Cd2SeTe (space group P-4m2) / PBE / energy of formation: -0.52 eV/atom